Computed values

Crystal; System; Method; Remark; P_ionic from formal oxidation states [μC cm⁻²]
a (111) superlattice of perovskite SrTiO3 and BaTiO3; 3 and 1 cation planes in turn, stress-free, space group Cm, pseudocubic axes a ≤ b ≤ c; r²SCAN+rVV10; "not checked against measurements; the cell is polar, so this may be a frozen ferroelectric's response; omits the quantum motion that keeps real SrTiO3 non-polar"; 14.4